Computed values

When the V_Sn^{×} defect (site 2 of 2) in Sn4GeTe5 (space group C2/m) (30 atoms per supercell, pure elements as reference) is calculated with r²SCAN (remark: doubtful), the formation energy is 0.22 eV.
We ran MACE-MPA-0 (machine-learned potential) on the Ni_Mg defect in hexagonal magnesium diboride (sublattice concentration 1/8) and found that its substitution energy E_sub is 0.34 eV.